Simulation summary

| formula | symmetry | theory | result |
|---|---|---|---|
| cotunnite-type SrH2 | Pnma | PET-OMAD-S (machine-learned potential) | shear modulus (Hill average) 24.74 GPa; Young's modulus (Hill average) 61.15 GPa; Poisson's ratio (Hill average) 0.236; longitudinal speed of sound in a polycrystal 4.534 km/s; transverse speed of sound in a polycrystal 2.665 km/s; elastic Debye temperature 362.8 K |
| CoPt3Al4 | R3 | LDA (VWN) | density of states within about 0.2 eV of the Fermi level 0.600 states/eV per atom |
| stannite Ag2CdGeSe4 | I-42m | HSE06 hybrid DFT | theoretical smallest direct gap 0.846 eV; hole mass (harmonic mean over directions) 0.239 m_e |
| GaGeSb | No. 166 | HSE06 hybrid DFT | formation energy -0.1 eV per atom |
| Ni2In2Sb | No. 164 | DFT (PBEsol) | lowest optical phonon at the zone centre (negative if imaginary) 86.09 cm⁻¹ |
| Ca2LaNi | P4mm | r2SCAN+rVV10 | density of states within about 0.2 eV of the Fermi level 0.889 states/eV per atom; mean Fermi velocity 2.805 10⁵ m/s |
| FeCoB2 | No. 44 | r2SCAN meta-GGA | lowest optical phonon at the zone centre (negative if imaginary) 245.0 cm⁻¹ |
| CaMgS2 | P4/mmm | PET-MAD-S 1.6 (machine-learned potential) | shear modulus (Hill average) 46.35 GPa; Young's modulus (Hill average) 113.2 GPa; energy relative to the R-3m structure 54.71 meV/atom; Poisson's ratio (Hill average) 0.221; longitudinal speed of sound in a polycrystal 7.066 km/s; transverse speed of sound in a polycrystal 4.230 km/s |